Computed values

formula, system, method, remark, result
a-InGaZnO (In:Ga:Zn = 3:2:1), "Zn atom (bonded to 4 O; to 5 O without the defect; 3.97 Å from the defect) at interstitial H (charge -1; as H on metal; nearest metals Zn at 1.7 Å, In at 1.8 Å, In at 2.6 Å, In at 3.3 Å and Ga at 3.7 Å)", LAK on r2SCAN geometries, such values missed their lab check; a learned potential made the glass; usually not the lowest form at this charge, ⁶⁷Zn quadrupolar coupling constant C_Q 47.9 MHz
a-InGaZnO (In:Ga:Zn = 2:1:3), "Zn atom (bonded to 4 O at 1.92 to 2.06 Å), no defects, quench #7", r²SCAN, such values missed their lab check; a learned potential made the glass, ⁶⁷Zn quadrupolar coupling constant C_Q 24.2 MHz; quadrupolar asymmetry 0.45